At the Stillinger-Weber (force field) level, Cd2Zn4S5Te [P3] shows a mean atomic volume of 22.9 Å3/atom.
At the DFT (LDA) level, neutral antisite arsenic on the antimony sublattice (site 3 of 4) in Ga8AsSb7 [Amm2] (32-atom supercell, referenced to the pure elements) (remark: doubtful: it includes the strain energy of another functional's geometry) shows a formation enthalpy of -0.09 eV.
At the DFT (r2SCAN) level, the (110) surface plane of intermetallic ZrAu2Al [Fm-3m] (9.3 Å slab) shows a vacuum work function of 4.55 eV.
At the hybrid DFT (HSE06) level, silicon on the aluminum site (10-fold site) in intermetallic ScV4Al8 [I4/mmm] (1 out of 16) shows an average DOS within approximately ±0.4 eV of the Fermi level of 0.359 states/eV per atom.
At the HSE12s level, the (0001) surface plane of intermetallic RhZn2Ga [P63/mmc] (11.9 Å slab) (remark: doubtful: it includes the strain energy of another functional's geometry) shows a surface energy of 1.16 J/m^2.
At the MVS level, cadmium on the boron site in c-boron monophosphide (1 out of 27) (remark: doubtful) shows a total magnetic moment per cell of 0.407 μ_B and a largest single-site spin moment (m_max) of 0.035 μ_B.
At the DFT (PBEsol) level, a neutral strontium vacancy (site 1 of 2) in strontium titanium iron oxide (Sr3TiFe2O9) [P-3m1] (45-atom supercell, referenced to the pure elements) shows a formation enthalpy of 7.59 eV.
According to HISS, the (010) surface plane of intermetallic Ti2Ru [Cmcm] (13.2 Å slab) (remark: doubtful: it includes the strain energy of another functional's geometry) has a surface energy of 2.95 J/m^2.
According to MS-PBEl, a sheet of Mo2SeTe3 [P2/m] (2-layer) has an electron affinity χ of 3.98 eV.
At the DFT (r2SCAN) level, Pb4CdSTe4 [R-3m] shows a hole effective mass (harmonic mean over directions) of 0.262 m₀.
According to N12, strontium iron phosphide (SrFe2P4) [I4/mmm] has an average DOS within approximately ±0.4 eV of the Fermi level of 0.574 states/eV per atom.
According to MACE-MPA-0 (machine-learned potential), intermetallic Co3Cu4 [R-3m] has a second-order elastic constant C44 of 58.34 GPa and a VRH Poisson's ratio of 0.307.